Crystal & Space group & System & Method & Remark & Result \\
\hline
trinickel tellurate & R3 & substitutional vanadium on the Te site, substitution level 1/4 & r²SCAN & not the ground state & net magnetic moment of the simulation cell (spin only) 23 Bohr magnetons; maximum site-projected spin moment 1.646 Bohr magnetons \\
rhombohedral LaOF & R-3m & neutral F vacancy, 24-atom cell & r²SCAN+rVV10 & - & net magnetic moment of the simulation cell (spin only) 1 Bohr magnetons; maximum site-projected spin moment 0.044 Bohr magnetons \\
1T-HfS2 & P-3m1 & neutral H interstitial, under +3% of biaxial strain in the (0001) plane, 27-atom cell & HSE03 & doubtful & net magnetic moment of the simulation cell (spin only) 1 Bohr magnetons \\
As$_{5}$Ga$_{2}$In$_{4}$P & P3m1 & substitutional Sn on the As site (site 2 of 5), substitution level 1/15 & LAK & doubtful: the moment doesn't fit the electron count, so bands are partly filled on this k-mesh & net magnetic moment of the simulation cell (spin only) 0.748 Bohr magnetons; maximum site-projected spin moment 0.233 Bohr magnetons \\